First-principles data

transition-state theory on optB88-vdW//r2SCAN+rVV10 predicts that tricarbonyl(trimethylenemethane)ruthenium adsorbed on a full inhibitor layer of (dimethylamino)trimethylsilane (bound by SiMe3(NMe2) → SiC3H9* + C2H6N*; 1.2 per nm²), less one molecule per cell, on W(110)-(2×1)-O (0.5 ML, threefold hollow sites) (supercell area of 1.70 nm²) (remark: not checked against measurements; with estimated vibrations) has a Arrhenius activation energy of molecular desorption (250 °C) of 0.76 eV, a log10 of the rate constant of molecular desorption in s⁻¹ (150 °C) of 8.5, a log10 of the rate constant of molecular desorption in s⁻¹ (250 °C) of 10.3 and a log10 of the rate constant of molecular desorption in s⁻¹ (350 °C) of 11.4.
rev-vdW-DF2//r2SCAN+rVV10 gives the reaction [C8H17O3P]H* + Hf(NMe2)4 → [C8H17O3P]Hf(NMe2)3* + HNMe2 (Hf(NMe2)4 = tetrakis(dimethylamido)hafnium) at a full inhibitor layer of octylphosphonic acid (bound by OctPO3H2 + OH* → PC8H18O3* + H2O; 4.1 per nm²), less one molecule per cell, on a-SiO$_2$ (4.1 OH/nm²) (supercell area of 1.45 nm²) (remark: not checked against measurements; a higher saddle may lie on the way; an unconfirmed saddle; one patch of a glass that a learned potential made; the reference layer relaxed to a lower form; the slab has a lower form) a transition-state energy (relative to the separated reactants) of -0.28 eV and an activation barrier (from the adsorbed state) of 0.44 eV.
rev-vdW-DF2//r2SCAN+rVV10 predicts that bis(hexafluoroacetylacetonato)copper adsorbed on a full inhibitor layer of (dimethylamino)trimethylsilane (bound by SiMe3(NMe2) → SiC5H14N* + ½ H2; 1.9 per nm²), less one molecule per cell, on Ru(0001) (clean surface) (supercell area of 1.57 nm²) (remark: not checked against measurements) has a molecular adsorption energy (negative if bound) of -2.95 eV.
transition-state theory on r2SCAN+rVV10 gives RuO4 adsorbed on a full inhibitor layer of butanoic acid (bound by nPrCOOH → C4H7O2* + ½ H2; 5.6 per nm²), less one molecule per cell, on clean TiN(100) surface (supercell area of 1.78 nm²) (remark: not checked against measurements; with estimated vibrations) a Arrhenius activation energy of molecular desorption (250 °C) of 5.33 eV, a log10 of the prefactor of molecular desorption in s⁻¹ (250 °C) of 17.8, a log10 of the rate constant of molecular desorption in s⁻¹ (150 °C) of -45.7, a log10 of the rate constant of molecular desorption in s⁻¹ (250 °C) of -33.6 and a log10 of the rate constant of molecular desorption in s⁻¹ (350 °C) of -25.3.
transition-state theory on r2SCAN+rVV10 gives the reaction InCp → C5H4In* + H* (by C-H scission; InCp = (cyclopentadienyl)indium) at a full inhibitor layer of butanethiol (bound by BuSH → C4H9S* + ½ H2; 5.9 per nm²), less one molecule per cell, on bare Mo(110) (1.54 nm² cell, gas at 10 Pa) (remark: not checked against measurements; assumes that the H is carried off; from a constrained structure, not a true saddle; the top may be a constrained point on the way into the layer; with estimated vibrations) a log10 of the net rate per site in s⁻¹, ignoring competing reactions (150 °C) of -4.2, a log10 of the net rate per site in s⁻¹, ignoring competing reactions (250 °C) of -3.4 and a log10 of the net rate per site in s⁻¹, ignoring competing reactions (350 °C) of -2.8.
transition-state theory on rev-vdW-DF2//r2SCAN+rVV10 gives the reaction C4H9S* + H* → BuSH at a full inhibitor layer of butanethiol (bound by BuSH + OH* → C4H9S* + H2O; 3.8 per nm²) on hydroxylated monoclinic HfO$_2$($\bar{1}$11) surface with 2.3 terminal and 2.3 bridging OH groups per nm² (supercell area of 1.31 nm²) (remark: r2SCAN+rVV10 missed its lab check on layers' densities and losses) a Arrhenius activation energy of desorption of the gaseous product (250 °C) of 1.04 eV and a log10 of the rate constant of desorption of the gaseous product in s⁻¹ (250 °C) of 8.0.
transition-state theory on optB88-vdW//r2SCAN+rVV10 gives the reaction O-H* + SiCl4 → O-SiCl3* + HCl on a-Al$_2$O$_3$ (7.2 OH/nm²) (1.11 nm² surface unit cell, gas-phase pressure of 10 Pa) (remark: r2SCAN+rVV10 missed its lab check on sticking probabilities; a lower path may exist; an adduct forms first, over the path's highest saddle; includes a surface proton's move; one patch of a glass that a learned potential made; other bonds change too; the slab has a lower form) a log10 of the rate constant of the reaction from the adsorbed state in s⁻¹ (250 °C) of 11.2.
r2SCAN+rVV10 gives the reaction MoO2Br2 → MoO2Br* + Br* (with one of the surface's O pulled off it and onto the Mo in the product's settled form) on wurtzite CoO(0001) with 5.7 bridging OH per nm² (a model of cobalt's native oxide) (1.40 nm² cell) (remark: this method missed its lab check on barriers; a lower path may exist; an unconfirmed saddle) a transition-state energy (relative to the separated reactants) of -2.17 eV.
transition-state theory on ωB97M-V//r2SCAN+rVV10 predicts that bis(cyclopentadienyl)nickel adsorbed on amorphous Si$_3$N$_4$ surface with 4.3 NH$_2$ nm⁻² and 4.3 NH nm⁻² (supercell area of 1.16 nm²) (remark: not checked against measurements; one patch of a glass that a learned potential made; the slab has a lower form) has a Arrhenius activation energy of molecular desorption (250 °C) of 0.67 eV, a log10 of the rate constant of molecular desorption in s⁻¹ (150 °C) of 8.3, a log10 of the rate constant of molecular desorption in s⁻¹ (250 °C) of 9.9, a log10 of the rate constant of molecular desorption in s⁻¹ (350 °C) of 10.9 and a log10 of the rate constant of molecular desorption in s⁻¹ (450 °C) of 11.6.
RPBE//r2SCAN+rVV10 predicts that the reaction O-H* + Mo(NtBu)2(NMe2)2 → O-Mo(NtBu)2(NMe2)* + HNMe2 (Mo(NtBu)2(NMe2)2 = bis(tert-butylimido)bis(dimethylamido)molybdenum) on disordered RuO$_2$ layer on Ru(0001), with 3.8 OH per nm² (a model of ruthenium's native oxide) (supercell area of 1.57 nm²) (remark: r2SCAN+rVV10 missed its lab check on barriers; a lower path may exist; includes a change of the surface's moments; its electronic state is in doubt; one patch of a glass that a learned potential made) has an activation barrier (from the adsorbed state) of 0.78 eV.
transition-state theory on optB88-vdW//r2SCAN+rVV10 predicts that Si(NCO)4 adsorbed on a full inhibitor layer of aniline (bound by aniline → C6H6N* + ½ H2; 5.4 per nm²), less one molecule per cell, on Cu(111) (clean surface) (supercell area of 1.48 nm²) (remark: not checked against measurements; with estimated vibrations) has a log10 of the rate constant of molecular desorption in s⁻¹ (150 °C) of 11.8 and a log10 of the rate constant of molecular desorption in s⁻¹ (250 °C) of 13.0.
transition-state theory on rev-vdW-DF2//r2SCAN+rVV10 predicts that the reaction HfCl4 → HfCl3* + Cl* on bare tetragonal W2N(001), of the β-Mo2N type (1.46 nm² cell, gas at 10 Pa) (remark: this method missed its lab check on sticking probabilities; its electronic state is in doubt; the slab has a lower form) has a Arrhenius activation energy of the reaction from the adsorbed state (250 °C) of 0.83 eV, a log10 of the rate constant of the reaction from the adsorbed state in s⁻¹ (250 °C) of 5.2 and a log10 of the forward rate per site in s⁻¹, ignoring the reverse reaction (250 °C) of 4.1.
HSE06-D3(BJ)//r2SCAN+rVV10 predicts that the reaction MoO2(acac)* + H2 → (MoO2(acac)·H2)* (with its H-H bond parted) on amorphous MoO3 with 4.1 OH per nm² (a model of molybdenum's native oxide), carrying the product of O-H* + MoO2(acac)2 → O-MoO2(acac)* + Hacac (supercell area of 1.46 nm²) (remark: not checked against measurements; one patch of a glass that a learned potential made; the precursor's own reaction is doubtful) has a reaction energy (from the separated reactants to the adsorbed products) of -0.88 eV.
rev-vdW-DF2//r2SCAN+rVV10 predicts that bis(ethylcyclopentadienyl)ruthenium adsorbed on Rh(111) (clean surface) (supercell area of 0.99 nm²) (remark: this method missed its lab check on desorption; crowded by its periodic images; its electronic state is in doubt; r2SCAN+rVV10's magnetism here may be an artefact; the adsorbed molecule has a nearly broken bond) has a molecular adsorption energy (negative if bound) of -2.22 eV.